Simulation summary

LDA gives BaKP (space group F4̄3m, cubic) an electron effective mass m* of 0.24 mₑ.
optB88-vdW gives ScSe₅ (space group Cmcm, orthorhombic) a density of states N(E) averaged over approximately E_F ± 0.4 eV of 0.406 states/eV per atom.
r²SCAN predicts that K2TlBr3 (space group Immm) has a calculated min. direct gap of 4.112 eV.
LDA gives Zn₃BaSi (space group P4/nmm, tetragonal) a calculated band-gap energy of 0.00 eV.
Experimentally, Rb2SnCl6 (Fm-3m) has a = 10.12 Å (K2PtCl6 type (J11)). PBEsol predicts that vacancy-ordered double perovskite rubidium hexachlorostannate (space group Fm3̄m, cubic) has a density of 3.272 g cm⁻³, an average nearest-neighbor distance of 2.691 Å, a unit cell dimension a of 10.07 Å and an average nearest-neighbor distance at the 12-coordinate Rb site of 3.559 Å.
rVV10 predicts that Pb2H2Cl4 (space group P21/c) has an incompressibility of 14 GPa.
r²SCAN gives CrLi₂NaO₄ (space group I4̄2m, tetragonal) a largest single-site spin moment (m_max) of 0.974 μ_B.
PBEsol predicts that SnAlLaCa (space group Amm2, orthorhombic) (cell parameters taken from CaLaGaSn) has an incompressibility of 56 GPa.
HSE12s predicts that CsMnFeCl6 (space group P-31c) (remark: not the ground state; doubtful: it includes the strain energy of another functional's geometry) has a relative energy E_rel (reference: P312 ordering) of -0.092 meV/atom.
r²SCAN gives IrCu11 (space group P-62m) (+3% biaxial strain in the (11-20) plane) (remark: doubtful) an E(ε) − E(0) of 13.86 meV/atom.
optB88-vdW gives hafnium dichloride (space group Fmm2, orthorhombic) (cell parameters taken from TiCl₂) a calculated min. direct gap of 1.579 eV.
PBEsol predicts that MnVRh10 (space group Imm2) (remark: not the ground state) has a density of 11.81 g cm⁻³, an average nearest-neighbor distance of 2.628 Å, a unit cell dimension a of 8.035 Å, a lattice parameter b of 8.552 Å, a c-axis lattice parameter of 4.645 Å and an average nearest-neighbor distance at the 12-coordinate Mn site of 2.663 Å.